Simulation summary

r2SCAN meta-GGA run on ordered Mg₂Ta₀.₅Nb₀.₅N₃ [C2] finished: ΔEf = -1.27 eV atom⁻¹